Computed values

HSE06 hybrid DFT run on rock-salt SnTe (Fm-3m), Ti substituting for Sn, 1 in 16 (remark: doubtful: the moment doesn't fit the electron count, so bands are partly filled on this k-mesh) finished: calculated energy gap between occupied and unoccupied states = 0.000 eV, total magnetization of the cell = 1.75 Bohr magnetons, largest atomic spin magnetic moment = 1.579 Bohr magnetons
r2SCAN meta-GGA run on Ta2Se3 (P21/m, No. 11), (010)-oriented surface, 8.4-Å-thick slab finished: DOS within ~0.2 eV of EF = 0.446 states/eV per atom
r2SCAN meta-GGA run on Ga4B4P5TeSb2 (P1), close pair finished: length of lattice vector a = 7.509 Å, lattice constant b = 8.381 Å, length of lattice vector c = 9.722 Å, minimum distance between the two tellurium atoms = 3.573 Å
SevenNet-0 (machine-learned potential) run on La2Y4Sn3N2 (I-4m2, No. 119) finished: cell volume per atom = 26.8 Å^3/atom